Computed values

DFT-r2SCAN gives Y₄Sn₃ in I-43d, cubic a N(EF) of 0.098 per eV per atom.

DFT-r2SCAN gives MgHf2Nb3N6 in C2/m a N(EF) of 0.33 per eV per atom.

DFT-r2SCAN gives Gd₃Ni₂ in C2/m, monoclinic a N(EF) of 0.84 per eV per atom.

DFT-r2SCAN gives CuAsSe in P-3m1, trigonal a N(EF) of 0.28 per eV per atom.

DFT-r2SCAN predicts that Pd₈PtAu₃ in P-1, triclinic has a N(EF) of 1.14 per eV per atom.

DFT-r2SCAN gives SmMn₆Sn₆ in P6/mmm, hexagonal a N(EF) of 0.55 per eV per atom.

DFT-r2SCAN gives CaPt₂Ga₄ in Pnma, orthorhombic a N(EF) of 0.37 per eV per atom.

DFT-r2SCAN predicts that InZr₄N₃ in P6₃/mmc, hexagonal has a N(EF) of 0.25 per eV per atom.

DFT-r2SCAN predicts that Sr4CaAl9 in R-3m has a N(EF) of 0.43 per eV per atom.

DFT-r2SCAN gives Ir₂Ga₅ in C2/c, monoclinic a N(EF) of 0.15 per eV per atom.

DFT-r2SCAN predicts that fcc Ac has a N(EF) of 1.91 per eV per atom.

DFT-r2SCAN gives CsCl-type ScCd a N(EF) of 0.81 per eV per atom.

DFT-r2SCAN gives Hf₄NbAl₃ in P4/mmm, tetragonal a N(EF) of 0.27 per eV per atom.

DFT-r2SCAN predicts that HfNi₁₅Zn₄ in P4/mmm, tetragonal has a N(EF) of 0.61 per eV per atom.

DFT-r2SCAN predicts that Sr3In8Sn3 in Immm has a N(EF) of 0.34 per eV per atom.

DFT-r2SCAN gives Ca₅MgIn₄ in P4/mmm, tetragonal a N(EF) of 0.48 per eV per atom.

DFT-r2SCAN predicts that SrCu₆Ge₂ in P4/mmm, tetragonal has a N(EF) of 0.29 per eV per atom.

DFT-r2SCAN gives In₄Ga₂Bi in Cmmm, orthorhombic a N(EF) of 0.43 per eV per atom.

r2SCAN+rVV10 predicts that Ca₃Mg₂Sb₄ in C2/m, monoclinic has a N(EF) of 0.12 per eV per atom.

DFT-r2SCAN gives HfTiPdAu in P4mm, tetragonal a N(EF) of 0.53 per eV per atom.

DFT-r2SCAN predicts that ScCo₄In in P6₃mc, hexagonal has a N(EF) of 0.99 per eV per atom.

DFT-r2SCAN predicts that VNi6Pt2 in C2/m has a N(EF) of 0.90 per eV per atom.

DFT-r2SCAN gives Y₅Mg₄Pd in P4/mmm, tetragonal a N(EF) of 0.74 per eV per atom.

DFT-r2SCAN gives Ca₂AuGa₃Al₄ in P-4m2, tetragonal a N(EF) of 0.21 per eV per atom.